DFT results

At the r2SCAN-D4//ωB97X-D3(BJ) level, the reactant complex of the gas-phase protolysis W(CH3)4(OH)2 + H2O → W(CH3)3(OH)3 + CH4 (singlet) (remark: not checked against measurements) shows an enthalpy minus the summed enthalpies of the isolated reactants, all at 298 K of -24.3 kJ mol⁻¹.

According to PW6B95-D3(BJ)//ωB97X-D3(BJ), the initial complex formed between Nb(CH3)3Cl2 and HCOOH in the gas phase before protolytic cleavage to Nb(HCOO)(CH3)3Cl and HCl (multiplicity = 1) (remark: not checked against measurements) has an enthalpy minus the summed enthalpies of the isolated reactants, all at 298 K of -29.3 kJ mol⁻¹.

According to ωB97M-V//ωB97X-D3(BJ), the reactant complex of the gas-phase abstraction Pt(acac)2 + O → Pt(CH3C(O)CHC(CH2)O)(acac) + OH (triplet; acac: acetylacetonate) (remark: not checked against measurements) has an enthalpy minus the summed enthalpies of the isolated reactants, all at 298 K of -21.6 kJ mol⁻¹.

According to ωB97M-V//ωB97X-D3(BJ), the initial complex formed between BCl3 and (CH3)3CNH2 in the gas phase before protolytic cleavage to BCl2NHC(CH3)3 and HCl (multiplicity = 1) (remark: not checked against measurements) has an enthalpy minus the summed enthalpies of the isolated reactants, all at 298 K of -111.8 kJ mol⁻¹.

According to PBE0-D3(BJ)//ωB97X-D3(BJ), the initial complex formed between WO2Cl2 and CH3CH2OH in the gas phase before protolytic cleavage to WO2(CH3CH2O)Cl and HCl (multiplicity = 1) (remark: not checked against measurements) has an enthalpy minus the summed enthalpies of the isolated reactants, all at 298 K of -50.8 kJ mol⁻¹.

According to PBE0-D3(BJ)//ωB97X-D3(BJ), the product complex of the gas-phase ligand exchange Ni(tmeda)Cl2 + SiH2I2 → Ni(tmeda)ClI + SiH2ClI (triplet; tmeda: tetramethylethylenediamine) (remark: not checked against measurements) has an enthalpy minus the summed enthalpies of the isolated reactants, all at 298 K of -52.6 kJ mol⁻¹.

According to PW6B95-D3(BJ)//ωB97X-D3(BJ), an intermediate of the gas-phase addition Mo((CH3)3CN)2(N(CH3)2)2 + BH3 → MoH(BH2NC(CH3)3)((CH3)3CN)(N(CH3)2)2 (spin singlet, original and newly formed bonds coexisting) (remark: not checked against measurements) has an enthalpy minus the summed enthalpies of the isolated reactants, all at 298 K of -152.2 kJ mol⁻¹.

At the ωB97M-V//ωB97X-D3(BJ) level, the reactant complex of the gas-phase ligand exchange MoCl5 + Al(N(CH3)2)3 → Mo(N(CH3)2)Cl4 + Al(N(CH3)2)2Cl (multiplicity: doublet) (remark: not checked against measurements) shows an enthalpy minus the summed enthalpies of the isolated reactants, all at 298 K of -32.9 kJ mol⁻¹.

According to r2SCAN-D4//ωB97X-D3(BJ), an intermediate of the gas-phase protolysis MoCp2Cl2 + N2H4 → Mo(NH2NH)Cp2Cl + HCl (singlet electronic state, H still bonded to N and Mo newly bonded to N, no other reacting bonds present) (remark: not checked against measurements) has an enthalpy minus the summed enthalpies of the isolated reactants, all at 298 K of -38.7 kJ mol⁻¹.

At the PBE0-D3(BJ)//ωB97X-D3(BJ) level, the reactant complex of the gas-phase reaction Si(CH3)2(N(CH3)2)2 + Si(NH2)(OSiH3)3 → Si(CH3)2(NH2)(N(CH3)2) + Si(OSiH3)3(N(CH3)2) (singlet; second reactant: a molecular model of an amino group on oxide; surface modeled: silicon oxynitride) (remark: not checked against measurements) shows an enthalpy minus the summed enthalpies of the isolated reactants, all at 298 K of -32.9 kJ mol⁻¹.

According to PBE0-D3(BJ)//ωB97X-D3(BJ), the reactant complex of the gas-phase silylation CoCl2 + SiHCl3 → Co(SiCl3)Cl + HCl (quartet) (remark: not checked against measurements) has an enthalpy minus the summed enthalpies of the isolated reactants, all at 298 K of -30.9 kJ mol⁻¹.

According to PBE0-D3(BJ)//ωB97X-D3(BJ), the gas-phase product complex Ti(CH3CH(CH3)O)3(SiH3)·CH3CH(CH3)OH from the silylation Ti(CH3CH(CH3)O)4 + SiH4 (multiplicity = 1) (remark: not checked against measurements) has an enthalpy minus the summed enthalpies of the isolated reactants, all at 298 K of 92.5 kJ mol⁻¹.

At the PBE0-D3(BJ)//ωB97X-D3(BJ) level, the initial complex formed between W(CH3O)Br4 and CH3OH in the gas phase before protolytic cleavage to W(CH3O)2Br3 and HBr (multiplicity: doublet) (remark: not checked against measurements; strong spin-orbit coupling is left out) shows an enthalpy minus the summed enthalpies of the isolated reactants, all at 298 K of -85.3 kJ mol⁻¹.

At the ωB97M-V//ωB97X-D3(BJ) level, an intermediate of the gas-phase ligand exchange PtF6 + BCl3 → PtClF5 + BCl2F (triplet, whose only reacting bonds are the old Pt-F and the new B-F) (remark: not checked against measurements; strong spin-orbit coupling is left out) shows an enthalpy minus the summed enthalpies of the isolated reactants, all at 298 K of -107.4 kJ mol⁻¹.

According to PBE0-D3(BJ)//ωB97X-D3(BJ), a gas-phase ligand-exchange intermediate (reactants ReF6 + AlH3, products ReHF5 + AlH2F) (doublet, with both the old and the new bonds) (remark: not checked against measurements; strong spin-orbit coupling is left out) has an enthalpy minus the summed enthalpies of the isolated reactants, all at 298 K of -115.4 kJ mol⁻¹.

According to ωB97M-V//ωB97X-D3(BJ), the initial complex formed between AlH(CH3)2 and H2O2 in the gas phase before protolytic cleavage to AlH(CH3)(OOH) and CH4 (multiplicity = 1) (remark: not checked against measurements) has an enthalpy minus the summed enthalpies of the isolated reactants, all at 298 K of -74.1 kJ mol⁻¹.